Formula; Symmetry; System; Theory; Formation energy from the elements [eV per atom]; lab value
TaI4; Cmc21; -; r²SCAN+rVV10; -0.52; -
RuNiSrAs2; P4/nmm; -; r2SCAN; -0.74; -
Sc3Fe5O12; Ia-3d; -; r²SCAN+U; -2.44; -
ThIrCl; P-3m1; -; r²SCAN+rVV10; -1.54; -
PtCs4I2; Cmmm; -; PBE; -0.90; -
BOF; Pc; spin-unpolarized; r²SCAN+rVV10; -2.72; B3O3F3 (phase not stated): formation enthalpy = -2454 kJ/mol (298.15 K, solution calorimetry)
Ba3Zr2O9; Immm; -; r²SCAN+rVV10; -3.01; -
Mg5Sb2Te2; F-43m; -; r2SCAN; -0.65; -